DFT results

With PBEsol (partly with r2SCAN force constants) + T-matrix and Boltzmann transport, we obtain for Ti at an interstitial site in C [Fd-3m] (neutral point defects, number density 1·10²⁰ cm⁻³) (remark: the same calculation in r2SCAN missed its lab check; from a small supercell, whose images affect the defect strongly) a phonon thermal conductivity degradation (T = 300 K) of 78 % and a thermal resistivity increment ΔW (300 K) of 1.6 m K/kW. Calculations on Fe incorporated on the Si sublattice in zinc-blende SiC (defect density 1e20 cm-3, -1 charge state, 5 unpaired spins, electron-phonon scattering not included) with r2SCAN + T-matrix and Boltzmann transport (remark: this method missed its lab check on dopants that give free carriers; the defect's scattering is probably a little low; leaves out scattering by the defect's spin or reorientation; may not be converged in the phonon mesh) yield a phonon thermal conductivity degradation (T = 300 K) of 48 % and a thermal resistivity increment ΔW (300 K) of 1.8 m K/kW. Calculations on Zn at an interstitial site in zinc-blende BN (net charge +2 per defect, number density 1 x 10^20/cm^3, scattering by free charge carriers excluded) with r2SCAN + T-matrix and Boltzmann transport (remark: this method missed its lab check on dopants that give free carriers; the defect's scattering is probably a little low) yield a phonon thermal conductivity degradation (T = 300 K) of 69 % and a thermal resistivity increment ΔW (300 K) of 2.8 m K/kW. Calculations on Co on Si's site in diamond cubic Si [Fd-3m] (charge -1, no free-carrier scattering, 1e20 defects/cm³) with r2SCAN + T-matrix and Boltzmann transport (remark: this method missed its lab check on dopants that give free carriers; rough, as its electronic state depends on the k-points; its structure depends on the supercell's size) yield a phonon thermal conductivity degradation (T = 300 K) of 66 % and a thermal resistivity increment ΔW (300 K) of 12 m K/kW.